First-principles data

## KRhO2 [R-3m]
HSE06 results
calculated bandgap energy: 3.27 eV

## PtTl2Rb2O6 [C2/m]
HSE06 results
calculated bandgap energy: 2.36 eV

## Mg2Fr3H7 [I4/mmm]
HSE06 results
calculated bandgap energy: 3.62 eV

## YCu2S3 [C2/m]
HSE06 results
calculated bandgap energy: 0.00 eV

## Sc2CoAuGa4 [Amm2]
r²SCAN results
calculated bandgap energy: 0.00 eV

## Pb4Zr3TiO12 [P1]
GW (G₀W₀@r2SCAN) results
calculated bandgap energy: 4.50 eV

## C13H14AgBF4N2S2 [P-1]
r2SCAN+rVV10 results
calculated bandgap energy: 2.85 eV

## TlSmGeS4 [P21/m]
HSE06 results
remark: 4f levels left out
calculated bandgap energy: 2.86 eV

## RhMnTe [F-43m]
HSE06 results
calculated bandgap energy: 0.00 eV

## MgPuI6 [P-31m]
HSE06 results
calculated bandgap energy: 1.07 eV

## AlLaLi2O4 [I-42m]
r²SCAN results
calculated bandgap energy: 5.30 eV

## AgAt [F-43m]
HSE06 results
calculated bandgap energy: 1.43 eV

## Np3PaRb4O12 [C2/m]
HSE06 results
calculated bandgap energy: 3.05 eV

## TeOF2 [P21]
HSE06 results
calculated bandgap energy: 5.69 eV

## PtHBr [Ama2]
HSE06 results
calculated bandgap energy: 2.58 eV

## C3H8AgN5O2 [P21]
HSE06 results
calculated bandgap energy: 3.50 eV

## Er2B2O5Cl2 [Pbam]
HSE06 results
remark: 4f levels left out
calculated bandgap energy: 6.62 eV

## SnRhLa3 [Amm2]
r²SCAN results
calculated bandgap energy: 0.00 eV

## YLuBa3S6 [R-3c]
r2SCAN+rVV10 results
calculated bandgap energy: 2.58 eV

## TiAlCa2Si2O9F [P-1]
HSE06 results
calculated bandgap energy: 4.87 eV

## Y2Ta4Zn3N3 [C2/c]
r²SCAN results
calculated bandgap energy: 0.00 eV

## Sc2YLaSe4 [P2/m]
r²SCAN results
calculated bandgap energy: 0.00 eV

## La6As2P3Se [C2/m]
r2SCAN+rVV10 results
calculated bandgap energy: 0.00 eV

## TiZnO3 [Cmc21]
HSE06 results
calculated bandgap energy: 4.07 eV
observed: TiZnO3 (R-3): band gap 3.06 eV

## Pu2TlI6 [P-31m]
HSE06 results
calculated bandgap energy: 0.53 eV

## CuNiS2 [P-4m2]
HSE06 results
calculated bandgap energy: 0.16 eV

## PtBiF7 [P21/c]
HSE06 results
calculated bandgap energy: 4.15 eV

## Co2PdTe3 [P21/m]
HSE06 results
calculated bandgap energy: 0.00 eV

## CrSr3SbO7 [I4mm]
GW (G₀W₀@r2SCAN) results
calculated bandgap energy: 1.51 eV

## Al2Ag4Mg [R-3m]
r²SCAN results
calculated bandgap energy: 0.00 eV

## C30H48O2 [P-1]
HSE06 results
calculated bandgap energy: 3.84 eV

## C10H12N8O4 [C2/c]
HSE06 results
calculated bandgap energy: 2.91 eV